GaCuAg [R3m] by DFT-PBE (remark: doubtful) => D(E) averaged from about 0.2 eV below to about 0.2 eV above E_F 0.304 states/eV per atom
ordered ZrSi0.5Ge0.5 [Pmn2_1], -2% biaxial strain parallel to (001) by DFT (r2SCAN) => D(E) averaged from about 0.2 eV below to about 0.2 eV above E_F 0.237 states/eV per atom
calcium digermanide [Cmmm] by DFT-PBEsol => D(E) averaged from about 0.2 eV below to about 0.2 eV above E_F 0.402 states/eV per atom, relative energy vs. the R-3m polymorph 90.91 meV per atom
BaBiO3 [Pm-3m] by vdW-DF2 => D(E) averaged from about 0.2 eV below to about 0.2 eV above E_F 0.198 states/eV per atom, relative energy vs. the C2/m polymorph 43.58 meV per atom
PbGe [F-43m], using the SnGe cell parameters by AM05 => D(E) averaged from about 0.2 eV below to about 0.2 eV above E_F 0.143 states/eV per atom
WNbS2Se2 [P-6m2], -1% biaxial strain parallel to (0001) by r2SCAN+rVV10 => D(E) averaged from about 0.2 eV below to about 0.2 eV above E_F 0.462 states/eV per atom
ordered Ga2Se0.5Te2.5 [Cm], 4 GPa by r2SCAN+D3(BJ) => D(E) averaged from about 0.2 eV below to about 0.2 eV above E_F 0.217 states/eV per atom
Mn2AsP2 [P6_3/mmc], +1.5% biaxial strain parallel to (11-20) by optB88-vdW => D(E) averaged from about 0.2 eV below to about 0.2 eV above E_F 0.724 states/eV per atom
Ti2HfN3 [Immm] by DFT-PBE => D(E) averaged from about 0.2 eV below to about 0.2 eV above E_F 0.404 states/eV per atom
Li3Au [Fm-3m] by DFT-PBEsol => D(E) averaged from about 0.2 eV below to about 0.2 eV above E_F 0.332 states/eV per atom, average Fermi velocity 7.100 10⁵ m/s, Hill-averaged shear modulus G_H 10.75 GPa, aggregate Young's modulus Y (VRH) 29.45 GPa, C11 39.78 GPa, C12 36.40 GPa
PtNiMnFe [P4/mmm] by WC => D(E) averaged from about 0.2 eV below to about 0.2 eV above E_F 1.183 states/eV per atom, spin polarisation near the Fermi level -31.29 %, largest on-site spin moment 3.127 μ_B
Y4Te2Se [R-3m] by WC => D(E) averaged from about 0.2 eV below to about 0.2 eV above E_F 0.896 states/eV per atom